Computed values

Crystal & Space group & Case & Theory & Computed widest band gap in the vicinity of the Fermi level [eV] & Computed E$_{LUMO}$ − E$_{HOMO}$ [eV] \\
\hline
In2Ga2S3Se & R3m & neutral O interstitial, 32-atom cell & HSE06+D3(BJ) & 1.747 & 1.747 \\